Computed values

| Formula | System | Functional | Remark | Energy to move a solute from a substitutional site in bulk CoSi2 to the CoSi2 fracture surface (negative if bound) [eV] |
|---|---|---|---|---|
| Ru on the Si sublattice at the coincidence interface of Si-terminated CoSi2(111) against a graphene bilayer | a single solute atom per 1.10 nm², 3:7 in-plane cell ratio, misoriented by 10.9°, graphene strained 0.1%/0.1% | r2SCAN+rVV10 | not checked against measurements; an idealized interface, with no sites tried inside the graphene | -0.70 |